Compound & Symmetry & Theory & Formation energy [eV per atom] \\
\hline
Ti$_{2}$Co$_{6}$B & Fm$\bar{3}$m, no. 225 & WC & -0.43 \\
Nb$_{2}$VSi$_{2}$ & P4/mbm, no. 127 & PBEsol & -0.67 \\
Cd$_{6}$S$_{5}$Se & R3m, no. 160 & r2SCAN & -0.78 \\
Zr$_{2}$CoSi$_{2}$ & Immm, no. 71 & PET-OMat-S (machine-learned potential) & -0.88 \\